With HSE06, we obtain for monoclinic Pd5NiGe4 in Pm (under uniaxial strain of +1.5% in the [100] direction, other dimensions fixed) an average DOS within approximately ±0.2 eV of the Fermi level of 0.152 states/eV per atom, an E_strained − E_unstrained of 2.095 meV atom⁻¹ and an axial stress under uniaxial loading (tensile positive) of 2.858 GPa. With r²SCAN, we obtain for pyrochlore Bi2Sn2O7 in Fd-3m (+2% biaxial strain in the (110) plane, other dimensions held) (remark: doubtful) a harmonic average of the effective mass of holes over crystal directions of 3.338 m0. With CHGNet 0.3.0 (machine-learned potential), we obtain for orthorhombic BaEuAg2Cu2Ge4 in C222 (-1% [001] uniaxial strain) an average volume per atom of 20.9 Å3/atom. With SevenNet-0+D3(BJ) (machine-learned potential), we obtain for orthorhombic Zr2SnSiO8 in Imm2 a B0 of 201 GPa. With HSEsol, we obtain for monoclinic K3Ag2AuAs2 in C2/m (+1.2% isotropic strain within the (001) plane) a calculated Eg (direct) of 1.555 eV. With MACE-MPA-0 (machine-learned potential), we obtain for Ni7GaAs2 in I4/mmm (+2% biaxial strain in the (001) plane) an E_strained − E_unstrained of 2.523 meV atom⁻¹ and an average in-plane stress (σxx + σyy)/2 (tensile > 0) of 1.502 GPa. Calculations on tetragonal LaFeGa5 in P4/mmm (cell parameters taken from UFeGa5) with HSE06 yield a calculated VBM–CBM gap of 0.00 eV. Calculations on Mn6CoPtNi4 in Amm2 with PET-OMat-S (machine-learned potential) yield a modulus of rigidity (Hill average) of 55.75 GPa, a VRH-averaged elastic modulus E of 150.8 GPa, a Poisson's ratio (Voigt–Reuss–Hill average) of 0.353, a polycrystalline P-wave velocity of 5.254 km s⁻¹, an aggregate shear-wave velocity VS of 2.505 km s⁻¹ and a Debye temperature from elastic constants of 359.1 K.